GePb8C (space group R3m) by MS-PBEl => calculated band gap 0.00 eV
Ti₃SiB (space group No. 63), pressure: 6 GPa by LDA => density of states within about 0.2 eV of the Fermi energy 0.720 states/eV per atom
Hf₆Co₄Cu₅Au (space group No. 38), uniaxial [001] strain of -0.8% by r2SCAN+rVV10 => cell volume per atom 15.3 Å^3/atom
Li9BiSb2 (space group Immm), +1.5% biaxial strain in the (001) plane by r2SCAN => hole effective mass m_h* harmonically averaged over directions 0.285 m_0, elastic strain energy 2.158 meV/atom, average in-plane stress (tensile positive) 1.241 GPa
NiCu₆Zn (space group No. 123), under biaxial strain of +1.5% in the (001) plane, other dimensions fixed by PBEsol => density of states within about 0.2 eV of the Fermi energy 0.363 states/eV per atom, elastic strain energy 4.789 meV/atom, average in-plane stress (tensile positive) 4.771 GPa
ScSbS (space group No. 129), uniaxial [001] strain of +4.5% by TPSS => density of states within about 0.2 eV of the Fermi energy 0.137 states/eV per atom
C₂H₈Cl₂N₄Se₂Zn (space group No. 2) by r2SCAN+D3(BJ) (remark: doubtful) => hole effective mass m_h* harmonically averaged over directions 4.372 m_0
Li₃ReH₆ (space group No. 225) by PBEsol => magnetic moment 0.20 μB/atom